{"compound": "MgZnGeSi2O8", "space_group": "Cm", "method": "rigid-ion Morse (force field)", "K_0 [GPa]": 140}
{"compound": "RbK2LaBr6", "space_group": "R3", "system": "Y substituting for La, 1 in 4", "method": "r²SCAN", "unit-cell edge length a [Å]": 8.183, "unit cell dimension c [Å]": 21.34, "mean dopant–neighbour distance over the 6 closest atoms [Å]": 2.815, "ΔV_atom/V_atom [%]": -1.207}
{"compound": "PtNiCu3", "space_group": "Imm2", "system": "(110)-oriented surface, film thickness 8.4 Å", "method": "PBEsol", "electronic density of states near the Fermi level (within about 0.2 eV) [states/eV per atom]": 0.771}
{"compound": "KCrO2 (potassium chromite)", "space_group": "P63/mmc", "system": "(11-20)-oriented surface, film thickness 6.1 Å", "method": "HSE06", "remark": "not the ground state", "highest spin magnetic moment among all atomic sites [Bohr magnetons]": 2.616}
{"compound": "Zr2TaNbSe4Te4", "space_group": "C2/m", "method": "r2SCAN+D3(BJ)", "formation energy per atom [eV atom⁻¹]": -1.0}
{"compound": "Ta2Si (ditantalum silicide)", "space_group": "I4/mcm", "system": "Ti_Si defect, 1 out of 8", "method": "HSE03", "electronic density of states near the Fermi level (within about 0.4 eV) [states/eV per atom]": 0.567}
{"compound": "Mo3Cu", "space_group": "Pm-3n", "method": "HSE06", "electronic density of states near the Fermi level (within about 0.4 eV) [states/eV per atom]": 0.643}
{"compound": "Fr2ZnTe2", "space_group": "C2/c", "system": "neutral V_Te defect, 30-atom supercell, referenced to the pure elements", "method": "PBEsol", "ΔE_f [eV]": 2.8}